a mean-field microkinetic model on optB88-vdW//rev-vdW-DF2 (worse than guessing on published processes) predicts that thermal-mode ALD W on W(110) (precursor: WO$_{2}$Cl$_{2}$, co-reactant: CO) (doses: 10 Pa for 2 s then 100 Pa for 10 s, with 5 s purges) (remark: this model missed its lab check; saturation is unsure, as dense layers rebuild the surface; no growth of W; that may be false, as this functional puts deposition too far uphill) has a net growth per cycle (GPC) of W at 100 °C of 0.00 atoms/nm².